Simulation summary

bare Ge(100), with buckled dimers (p(2×2)), C atom (bonded to 3 C and Ru) of intact adsorbed Ru(EtCp)2, coverage 0.78 per nm² by r2SCAN on r2SCAN+rVV10 geometries (remark: partly dissociated, with a bond stretched by over 18%; less sure, as electrons probably drifted into a level that the hole pulls down) → Bader charge of C (with the core hole, counting its charge) -1.19 e, adsorbate's gain of Bader electrons with the core hole (which overstates the charge transfer) 0.48
4H-SiC (No. 186), Mg-on-Si substitution paired with a P-on-Si substitution, 4H polytype, charge -1, on the Si site with 4 C at 1.88 to 1.89 Å by r²SCAN → Bader charge of C (one atom 1.2 Å from the defect's centre) -2.55 e, Bader charge of C (mean over 2 atoms 2.4 Å from the defect's centre) -2.47 e, Bader charge of C (mean over 2 atoms 2.6 Å from the defect's centre) -2.75 e, Bader charge of Si (mean over 2 atoms 2.6 Å from the defect's centre) 2.74 e, Bader charge of C (one atom 3.2 Å from the defect's centre) -2.50 e, Bader charge of Si (one atom 3.4 Å from the defect's centre) 2.74 e
HfO<sub>2</sub>(-111) (monoclinic, hydroxylated, 2.3 terminal OH + 2.3 bridging OH + 2.3 H<sub>2</sub>O per nm²), C atom (in C4F5; bonded to 2 F and C) of reacted hexafluorobutadiene (split into F (on Hf) and C4F5 (on O)), coverage 0.76 per nm² by r2SCAN on r2SCAN+rVV10 geometries (remark: other products may be lower) → Bader charge of C (ground state) 1.03 e
bare Cu(100), C atom (bonded to H, 2 C and Hf; one of 5 alike) of intact adsorbed HfCp(NMe2)3, coverage 0.99 per nm² by r2SCAN on r2SCAN+rVV10 geometries → Bader charge of C (ground state) -0.16 e, range of the initial-state C 1s shifts over the like atoms (highest less lowest) 0.10 eV
one additional C atom incorporated in an amorphous MoN matrix, in one cell, at the highest saddle of the easiest endless path, with nearby atoms Mo 1.91, N 1.95, Mo 2.07, Mo 2.22 Å away by r²SCAN (remark: a learned potential made the glass) → Bader charge of C -0.75 e, rough partial volume of C 3.5 Å³, largest displacement of a host atom (one of N) 1.38 Å
clean (110) surface of tantalum, C atom (in C2H6Ga; bonded to 3 H and Ga, and to Ta of the surface) of the adsorbed product of the step GaMe3 → GaMe2* + Me*, coverage 0.81 per nm² by r2SCAN on r2SCAN+rVV10 geometries (remark: the product may have lower forms) → Bader charge of C (ground state) -0.54 e, Bader charge of C (with the core hole, counting its charge) -1.27 e, adsorbate's gain of Bader electrons with the core hole (which overstates the charge transfer) 0.67
hydroxylated wurtzite ZnO(0001), with 5.6 bridging OH per nm², C atom (in CHO; bonded to H and O, and to O of the surface) of reacted HCOOH (split into OH (on Zn) and CHO (on O and Zn)), coverage 0.92 per nm² by r2SCAN on r2SCAN+rVV10 geometries (remark: the slab has an unscreened polarization field; other products may be lower; less sure, as electrons probably drifted into a level that the hole pulls down) → Bader charge of C (with the core hole, counting its charge) 0.46 e, adsorbate's gain of Bader electrons with the core hole (which overstates the charge transfer) 1.08
clean (111) surface of platinum, C atom (in C6H18HfN3; bonded to 3 H and N; one of 6 alike) of the adsorbed product of the step Hf(NMe2)4 → Hf(NMe2)3* + NMe2*, coverage 0.94 per nm² by r2SCAN on r2SCAN+rVV10 geometries (remark: the program warned about the relaxation's electronic state; the product may have lower forms; the hole is probably overscreened in this small cell; a charge-transfer final state, so the main line may lie higher) → Bader charge of C (with the core hole, counting its charge) -0.74 e, adsorbate's gain of Bader electrons with the core hole (which overstates the charge transfer) 0.59
α-cristobalite SiO<sub>2</sub>(101) with 4.9 Q³ silanols/nm², C atom (in C6H18MoN3; bonded to 3 H and N; one of 6 alike) of the adsorbed product of the step O-H* + Mo(NMe2)4 → O-Mo(NMe2)3* + HNMe2, coverage 0.61 per nm² by r2SCAN on r2SCAN+rVV10 geometries (remark: the product may have lower forms) → Bader charge of C (ground state) 0.39 e, Bader charge of C (with the core hole, counting its charge) -0.75 e, adsorbate's gain of Bader electrons with the core hole (which overstates the charge transfer) 0.10, range of the initial-state C 1s shifts over the like atoms (highest less lowest) 0.24 eV
bare Mo(110), C atom (in C10H24N3W; bonded to 3 H and C; one of 6 alike) of reacted W(NtBu)2(NMe2)2 (split into C10H24N3W (on Mo) and C2H6N (on Mo)), coverage 0.65 per nm² by r2SCAN on r2SCAN+rVV10 geometries (remark: other products may be lower; the hole is probably overscreened in this small cell; a charge-transfer final state, so the main line may lie higher) → Bader charge of C (with the core hole, counting its charge) -1.10 e, adsorbate's gain of Bader electrons with the core hole (which overstates the charge transfer) 0.67
bare In<sub>0.5</sub>Ga<sub>0.5</sub>As(110) surface, C atom (bonded to 2 C and N) of intact adsorbed aniline, coverage 0.69 per nm² by r2SCAN on r2SCAN+rVV10 geometries (remark: the alloy is an ordered stand-in) → Bader charge of C (ground state) 0.28 e
pristine anatase TiO<sub>2</sub>(101), C atom (in C6H14N; bonded to 3 H and C; one of 4 alike) of the adsorbed product of the step SiH3* → SiH2* + H* (earlier: SiH3(NiPr2) dissociates at its bond to NiPr2), coverage 0.86 per nm² by r2SCAN on r2SCAN+rVV10 geometries (remark: the product may have lower forms) → Bader charge of C (ground state) 0.05 e, Bader charge of C (with the core hole, counting its charge) -1.11 e, adsorbate's gain of Bader electrons with the core hole (which overstates the charge transfer) 0.21, range of the initial-state C 1s shifts over the like atoms (highest less lowest) 0.50 eV